Simulation summary

| Formula | Space group | System | Functional | Remark | Change in molybdenum 3d binding energy from its perfect-crystal value [eV] | Initial-state term of ΔEB(Mo 3d) (defective minus perfect crystal) [eV] | Final-state term of the Mo 3d CLS (referenced to the defect-free bulk) [eV] |
|---|---|---|---|---|---|---|---|
| 2H-MoS2 | P63/mmc | C on S's site next to F on S's site, 2H polytype, at the measured lattice, charge -1, atom: Mo with 1 C at 1.99 Å, 1 F at 2.23 Å and 4 S at 2.39 to 2.40 Å, 2.0 Å from the defect | r2SCAN ΔSCF | such values missed their lab check, which had only other elements | -0.36 | -0.37 | 0.01 |